First-principles data

compound & symmetry & case & theory & remark & result \\
\hline
V4AuC3 & P63/mmc & Ni-on-Au substitution, x_Ni = 12.5% & HSE06 & - & density of states within about 0.4 eV of the Fermi level 0.391 states/eV per atom \\
Cu11Sb3 & Pm & neutral Sb vacancy (site 1 of 3), 28-atom cell & r2SCAN-L & - & density of states within about 0.4 eV of the Fermi level 0.285 states/eV per atom \\
potassium hexabromoiridate(IV) (K2IrBr6) & C2/m & neutral Br-on-Ir antisite, cell size N_atoms = 36 & BEEF-vdW & - & density of states within about 0.4 eV of the Fermi level 0.512 states/eV per atom; spin polarisation near the Fermi level -13.77 %; largest spin moment on one atom 0.352 μB \\
TaNb6MoC4 & P3m1 & neutral Nb-on-Mo antisite, cell size N_atoms = 48 & r2SCAN & - & density of states within about 0.4 eV of the Fermi level 0.393 states/eV per atom \\
Pd14SnSb & P4/mmm & neutral Sn-on-Pd antisite (site 4 of 5), 32-atom cell & HSE06 & - & density of states within about 0.4 eV of the Fermi level 0.431 states/eV per atom \\
Y2HfP3 & I4/mmm & neutral missing Y atom, cell size N_atoms = 30 & r2SCAN & - & density of states within about 0.4 eV of the Fermi level 0.160 states/eV per atom \\
CaZn11 & I41/amd & Hg-on-Zn substitution (site 3 of 3), 1 of 22 replaced & r2SCAN+D3(BJ) & - & density of states within about 0.4 eV of the Fermi level 0.187 states/eV per atom \\
Nb3Cr3C & Fd-3m & V substituting for Cr (6-fold site), 1 in 12 & r2SCAN & doubtful: the average over energy may be far from the value at the Fermi level itself, and can even change the other way & density of states within about 0.4 eV of the Fermi level 0.665 states/eV per atom \\